DFT results

Within r2SCAN, MnHf3CN3 [Pm-3m] (remark: the magnetic order is undecided) is found to have a magnetic moment of 0.6 μ_B/atom.
Within r2SCAN, Lu2NbO5(OH) [P1, #1] is found to have a magnetic moment of 0.0 μ_B/atom.
Within r2SCAN, YMnCo4 [P-6m2, #187] is found to have a magnetic moment of 1.6 μ_B/atom.
Sc3Ni2GaAl3 [P-6, #174] was studied in r2SCAN, where its magnetic moment equals 0.0 μ_B/atom.